Computed values

## MgCdZn3Se5 (R3m), on the lattice of MgCdZn3S5
GGA-PBEsol results
lowest zone-center optical phonon frequency (negative if imaginary): -25.00 cm^-1
average ε∞: 6.742
n∞ (orientational average): 2.597
birefringence (ne − no): -0.017